## Si(100)-2×1 with the dangling bond of every dimer atom saturated by one H, etch step (*Si)2(*SiH)SiF + HF(g) → (*Si)(*SiH)SiF2 + *SiH (HF breaking the Si-Si back bond; biaxially strained by -2%), 1.14 nm² surface cell
transition-state theory on RPBE//r²SCAN+rVV10 results
remark: r2SCAN+rVV10 missed its lab check on barriers
log10 of the rate of crossing the barrier in s⁻¹ (from the gas at 1 Torr, per free site, 25 °C): -21.8
log10 of the rate of crossing the barrier in s⁻¹ (from the gas at 1 Torr, per free site, 250 °C): -11.1
log10 of the rate of crossing the barrier in s⁻¹ (from the gas at 1 Torr, per free site, 600 °C): -5.3

## clean GaN (11-20) facet, reaction In(CH3)3(g) → In(CH3)2* + CH3* (dissociative adsorption; In(CH3)2 goes to the N atom and CH3 to the Ga atom) at two bonded surface atoms (bare Ga and bare N), 1.14 nm² surface cell
transition-state theory on RPBE//r²SCAN+rVV10 results
remark: r2SCAN+rVV10 missed its lab check on barriers; a lower path may exist
log10 of the rate of crossing the barrier in s⁻¹ (from the gas at 1 Torr, per free site, 1100 °C): -0.5
log10 of the rate constant of crossing the barrier in s⁻¹ (from the adsorbed state, 700 °C): 11.7

## amorphous SiO2 with 4.1 OH per nm², etch step (*O)3SiF + ClF3(g) → (*O)2SiF2 + *OClF2 (ClF3 breaking the Si-O back bond), at the Si that starts bonded to F at 1.59, O at 1.60, O at 1.61 and O at 1.63 Å, whose 1.63 Å bond breaks, 1.45 nm² cell
transition-state theory on HSE06-D3(BJ)//r²SCAN+rVV10 with a CCSD(T) cluster correction results
remark: r2SCAN+rVV10 missed its lab check on barriers; a lower path may exist; one patch of a glass that a learned potential made; one site of one small amorphous model; the reference surface relaxed to a lower form; the surface is metastable, as it has a lower form
log10 of the rate of crossing the barrier in s⁻¹ (from the gas at 1 Torr, per free site, 25 °C): -7.6
log10 of the rate of crossing the barrier in s⁻¹ (from the gas at 1 Torr, per free site, 250 °C): -4.1
log10 of the rate of crossing the barrier in s⁻¹ (from the gas at 1 Torr, per free site, 600 °C): -2.0
log10 of the rate constant of crossing the barrier in s⁻¹ (from the adsorbed state, 25 °C): -4.8
log10 of the rate constant of crossing the barrier in s⁻¹ (from the adsorbed state, 250 °C): 2.5
log10 of the rate constant of crossing the barrier in s⁻¹ (from the adsorbed state, 600 °C): 6.4

## Si0.5Ge0.5(100)-(2×1), with one Cl on each dimer atom, etch step (*Ge)(*Si)(*SiCl)GeCl + HCl(g) → (*Ge)(*Si)GeCl2 + *SiHCl (HCl breaking the Ge-Si dimer bond), at the Ge that starts bonded to Cl at 2.16, Si at 2.41, Si at 2.47 and Ge at 2.44 Å, whose 2.47 Å bond breaks, 1.22 nm² cell
transition-state theory on r²SCAN+rVV10 results
remark: this method missed its lab check on barriers; a lower path may exist; one random arrangement of the alloy
log10 of the rate of crossing the barrier in s⁻¹ (from the gas at 1 Torr, per free site, 25 °C): -24.0
log10 of the rate of crossing the barrier in s⁻¹ (from the gas at 1 Torr, per free site, 250 °C): -12.4
log10 of the rate of crossing the barrier in s⁻¹ (from the gas at 1 Torr, per free site, 600 °C): -6.1
log10 of the rate constant of crossing the barrier in s⁻¹ (from the adsorbed state, 25 °C): -17.4
log10 of the rate constant of crossing the barrier in s⁻¹ (from the adsorbed state, 250 °C): -4.9

## (0001) surface of β-Si3N4 terminated by NH2 (6.0 nm⁻²) and NH (6.0 nm⁻²), etch step (*N)2(*NH)SiH + H2O(g) → (*N)2SiH(OH)···*NH2 (H2O adding across the Si-N back bond (to *NH)), 1.50 nm² surface cell
transition-state theory on RPBE//r²SCAN+rVV10 results
remark: r2SCAN+rVV10 missed its lab check on barriers
log10 of the rate of crossing the barrier in s⁻¹ (from the gas at 1 Torr, per free site, 25 °C): -27.2
log10 of the rate of crossing the barrier in s⁻¹ (from the gas at 1 Torr, per free site, 250 °C): -14.7
log10 of the rate of crossing the barrier in s⁻¹ (from the gas at 1 Torr, per free site, 600 °C): -8.0

## otherwise hydrogen-covered 4H-SiC(11-20), reaction SiF4(g) → SiF3* + F* (dissociative adsorption; SiF3 goes to the C atom and F to the Si atom) at two bonded surface atoms (bare Si and bare C), 1.07 nm² surface cell
transition-state theory on ωB97M-V//r²SCAN+rVV10 results
remark: r2SCAN+rVV10 missed its lab check on barriers
log10 of the rate of crossing the barrier in s⁻¹ (from the gas at 1 Torr, per free site, 1100 °C): 2.9
log10 of the rate of crossing the barrier in s⁻¹ (from the gas at 1 Torr, per free site, 1350 °C): 2.9
log10 of the rate of crossing the barrier in s⁻¹ (from the gas at 1 Torr, per free site, 1600 °C): 2.9
log10 of the rate constant of crossing the barrier in s⁻¹ (from the adsorbed state, 1100 °C): 11.1